Computed values

Tl₃SeCl [No. 12]
functional: rVV10
electron effective mass: 0.40 mₑ

CsLiPdF6 [P312]
functional: DFT-r2SCAN
remark: doubtful
electron effective mass: 4.95 mₑ

ordered KCuSe₀.₅S₀.₅ [No. 12]
functional: r2SCAN+D4
electron effective mass: 0.16 mₑ

SrMgAsH [P3m1]
functional: DFT-r2SCAN
remark: doubtful: two programs disagree under PBEsol
electron effective mass: 0.34 mₑ

ordered RbAl₀.₅Ga₀.₅Si₀.₅Ge₀.₅ [No. 8]
functional: DFT-r2SCAN
remark: doubtful
electron effective mass: 0.26 mₑ

Mg₂Cd₂Zn₂Se₃S₃ [No. 1]
functional: r2SCAN+D3(BJ)
electron effective mass: 0.18 mₑ

LiAl₂NbO₆ [No. 146]
functional: DFT-r2SCAN
electron effective mass: 2.50 mₑ

Sr₃PbO₄ [No. 221]
functional: DFT-PBEsol
electron effective mass: 0.31 mₑ

Cu₂CdGeTeSSe₂ [No. 8]
functional: DFT-r2SCAN
remark: doubtful: the gap is so narrow that the bands may be inverted
electron effective mass: 0.06 mₑ

ordered La₂Se₂.₅S₀.₅ [No. 2]
functional: DFT-PBEsol
electron effective mass: 0.65 mₑ

SnCdHg₃S₅ [No. 160]
functional: DFT-PBEsol
remark: doubtful: the gap is so narrow that the bands may be inverted
electron effective mass: 0.09 mₑ

AgZnNO₄ [No. 82]
functional: DFT-r2SCAN
electron effective mass: 0.40 mₑ

LiIrS₂ [No. 164]
functional: rev-vdW-DF2
remark: doubtful
electron effective mass: 0.43 mₑ

Pt3S4O2 [R3]
functional: DFT (LDA)
electron effective mass: 0.57 mₑ

CsH₂I [No. 59]
functional: SCAN+rVV10
electron effective mass: 1.15 mₑ

CdCN2 [I-42d]
functional: DFT-r2SCAN
electron effective mass: 0.78 mₑ

BaSrBiF [No. 129]
functional: DFT-PBEsol
remark: doubtful
electron effective mass: 0.61 mₑ

rocksalt LiCl [No. 225]
functional: GLLB-SC
electron effective mass: 0.49 mₑ

LiIrTe₂ [No. 164]
functional: DFT-HSE06
electron effective mass: 0.48 mₑ

ordered K₀.₂₅Rb₀.₇₅BrF [No. 38]
functional: r2SCAN+D3(BJ)-ATM
electron effective mass: 1.26 mₑ

ScGaAlN₃ [No. 107]
functional: DFT-PBEsol
remark: doubtful
electron effective mass: 0.25 mₑ

KTaF₆ [No. 225]
functional: PBEsol+D3(BJ)-ATM
remark: doubtful
electron effective mass: 6.95 mₑ

MgCd4S5 [I-4m2]
functional: BEEF-vdW
electron effective mass: 0.17 mₑ

RbLiMgSe₂ [No. 119]
functional: DFT-r2SCAN
electron effective mass: 0.25 mₑ

Ba₂IrH₅ [No. 107]
functional: DFT (LDA)
remark: doubtful
electron effective mass: 0.89 mₑ

ordered AlP₀.₂As₀.₆Sb₀.₂ [No. 160]
functional: DFT-r2SCAN
electron effective mass: 0.34 mₑ

LiAgHgSiSe₃Te [No. 1]
functional: DFT-r2SCAN
electron effective mass: 0.16 mₑ

Cd₂HgS₂Se [No. 1]
functional: r2SCAN+D3(BJ)
electron effective mass: 0.21 mₑ

ordered BeSiP₀.₅As₁.₅ [No. 5]
functional: rVV10
electron effective mass: 0.38 mₑ

LiFeBr₄ [No. 65]
functional: DFT-r2SCAN
remark: doubtful: it relaxed to a cell whose proportions differ from the given one's by over 8%
electron effective mass: 3.53 mₑ

AgCN [No. 183]
functional: PBEsol+D3(BJ)
electron effective mass: 0.26 mₑ

Mg₂BeBN₃ [No. 194]
functional: mTASK
electron effective mass: 0.35 mₑ